DFT results

According to r²SCAN+rVV10, C7H6O4 (P-1) has a ⟨q_Bader⟩(C) of 0.39 e, a ⟨q_Bader⟩(H) of 0.36 e and a ⟨q_Bader⟩(O) of -1.23 e.